Simulation summary

We ran HISS on Pd on the Hf site (PdHf) in monoclinic hafnium(IV) oxide (net spin 1 μB at charge -1 and 0 μB at charge -2, in a metastable form at charge -1) and found that its ΔQ (-1/-2) is 5.46 amu^½ Å and its maximum displacement of any atom between the q = -1 and q = -2 geometries is 0.45 angstrom.